First-principles data

RPBE run on diffusion of the interstitial C along the coincidence interface of NiAl(110) with N-terminated wurtzite AlN(000-1), matched at 8:11 surface cells, rotated by 12.4°, AlN strained by 3.7% and -2.7% (remark: the same calculation in r2SCAN missed its lab check; an idealized interface; some host atoms leave their sites in the lowest form) finished: segregation energy from the same defect in bulk NiAl (negative if bound) = -1.63 eV